| Crystal | Space group | Case | Theory | Remark | Result |
|---|---|---|---|---|---|
| tungsten at the symmetric [-111] tilt boundary Σ7 (321) of fcc iridium | - | substituting for Ir, 1.21 solute atoms per nm² | PBEsol with spin–orbit coupling + Landauer transport | the same calculation in r2SCAN missed its lab check on pure metals' clean boundaries; the solute hardly binds there; the solute's site lies off the boundary plane; may not be converged | increase in resistance-area product over the clean boundary 0.069 fΩ m²; specific resistance 0.812 fΩ m²; average electron reflection coefficient 60.8 %; conductance per area from the Landauer formula 0.7490 ×10¹⁵ S/m² |
| V_N–S complex near the Al2O3/GaN(0001) interface | - | 1.5 Å into the GaN from interface 1, the Ga face, (0001), of GaN against Al2O3 | HSE06 | one site in one model; shallow levels aren't counted | charge state stable throughout the band gap of GaN 1 e |
| N substituting for O near the a-Al2O3/a-InGa3Zn2O8 interface | - | 1.8 Å into the amorphous Al2O3 from interface 1, at a site bonded to 2 Al + 1 Ga, Fermi level at the VBM of amorphous InGa3Zn2O8, against N2 molecules and O2 molecules | HSE06 | one site in one model; not checked against measurements | formation energy of the defect with charge q = +1 2.87 eV; formation energy of the defect with charge q = 0 4.80 eV; formation energy of the defect with charge q = -1 7.26 eV |
| amorphous In-Ga-Zn oxide (In:Ga:Zn = 2:1:1) | - | O atom (bonded to 2 In and 1 Ga; 2.39 Å from the defect) at an O vacancy (charge +2; the missing O was bonded to 2 Ga and 1 Zn; nearest metals Ga at 1.8 Å, Zn at 1.9 Å, Ga at 2.7 Å, Ga at 2.7 Å and Ga at 3.4 Å) | r²SCAN | not checked against measurements; a learned potential made the glass; without the cell's charged background, about 0.2 eV higher per unit of positive charge; with the core hole its sign may differ | initial-state contribution to the O 1s binding energy shift from the average over O atoms in the defect-free film 0.13 eV; ΔEB(O 1s, initial state) with respect to the same site in the defect-free cell 0.45 eV |
| BN (boron nitride) | F-43m, cubic | Si_i defect, neutral | PBEsol (partly with r²SCAN force constants) + T-matrix | not checked against measurements; from a small supercell, whose images affect the defect strongly | minimum resonant phonon-scattering frequency, sharp or broad, from the phase shifts δ(ω) 5.4 THz |
| H/Si(100)-(2×1) at 1 ML coverage (one H on each dimerized Si) | - | band of the Si-H stretch of SiH bonded to three Si (the highest in wavenumber of 3 such; one mode per cell) at the reacting site after the step Si-H* + Ir(acac)3 → Si-Ir(acac)2* + Hacac, 1.2 nm² cell | r²SCAN+rVV10 | the product may have lower forms | mean length of the bonds involved in the stretch 1.480 angstrom; Cartesian harmonic force constant k coupling the two atoms along their bond 16.9 eV/Å² |
| H-terminated 4H-SiC(000-1) (one H per top C atom) after adsorption of 2.0 HCl per nm² | - | 0.98 nm² cell | r²SCAN+rVV10 | a rebuilt layer, which a real surface needn't reach; on the hexagonally stacked one of this polytype's two terraces | number of back bonds broken in the simulation cell 2 |
| cleavage of the Si-O bond in the hydrogen silsesquioxane model cluster SiH(OSiH3)2-OSiH3 by aqueous HF2⁻ | - | 3 further explicit waters, etchant at 1 mol/L, associative path | ωB97M-V/SMD//B3LYP-D4 | this method missed its lab check | ΔG‡(25 °C, largest rise from reactants or any earlier minimum) 51.6 kJ/mol; log10 of the reaction rate per bond in 1/s from the Eyring equation at 25 °C with 1 M etchant 3.8; per-bond log_10(k_TST/L mol⁻¹ s⁻¹) at 25 °C in the dilute limit 3.8 |
| regular Hf atom (as a self-trapping site) near the interface of HfO2/SiO2 on Si0.75Ge0.25(001) strained to Si | - | 0.7 Å into the amorphous SiO2 from interface 2, the first interface of SiO2 with HfO2, at a site bonded to 5 O, Fermi level at the VBM of Si0.75Ge0.25 | HSE06 | one site in one model; not checked against measurements | ΔEf for charge 0 relative to the neutral site as built 0.00 eV; ΔEf for charge -1 relative to the neutral site as built 1.43 eV |
| shorted capacitor of tetragonal (P42/nmc) ZrO2 (100) between O-ended IrO2(100) electrodes | - | 8 cation planes thick, clamped to the polar phase's lattice, pseudocubic indices, fourfold axis in the plane along the polar phase's long axis, rutile IrO2 strained to fit the film, single domain, at the narrower of its two interfaces | r²SCAN+rVV10 | not checked against measurements; the film reconstructed here | N_contacts/A for O(film)–Ir(electrode) 7.5 per nm²; shortest contact distance between film O and electrode Ir atoms 1.96 angstrom; mean separation of film O and electrode Ir atoms in contact across the interface 1.99 angstrom; N_contacts/A for Zr(film)–O(electrode) 10.0 per nm²; shortest contact distance between film Zr and electrode O atoms 2.06 angstrom; mean separation of film Zr and electrode O atoms in contact across the interface 2.28 angstrom |
| polar orthorhombic (Pca21) ZrO2 with Ge on 6.25% of the cation sites and Ti on 6.25% of the cation sites | - | stress-free, one quasi-random Zr28Ge2Ti2O64 cell, single domain, axis 1 the long one and 3 along the polarization as counted from fluorite | GGA-PBEsol | not checked against measurements | e33 piezoelectric coefficient -2.76 C/m²; e31 piezoelectric coefficient -4.22 C/m²; e32 piezoelectric coefficient -3.32 C/m²; e15 piezoelectric coefficient -0.45 C/m²; e24 piezoelectric coefficient 0.97 C/m² |
| amorphous indium gallium oxide with an atomic In:Ga ratio of 2:1 | - | O atom (neighbours Ga at 1.83 Å (which has 4 O), Ga at 1.88 Å (4 O), In at 2.45 Å (7 O), In at 2.62 Å (6 O)), defect-free, quenched sample 1, 1 eV broadening, energy scale calibrated to ZnO's measured peak | LAK with a full core hole on r²SCAN geometries | such values missed their lab check; a learned potential made the glass | E_onset (O K-edge, σ = 0.25 Mb) 532.30 eV; spectral centroid Ec of the oxygen K-edge absorption in the range 528 to 548 eV 538.60 eV; O K-edge XANES peak energy (peak 1 of 4) 534.0 eV; energy position of oxygen K-edge XANES peak 2 of 4 537.2 eV; energy of the 3rd of 4 absorption maxima at the oxygen K edge 543.1 eV; O K-edge XAS peak position (4th of 4 peaks) 545.8 eV |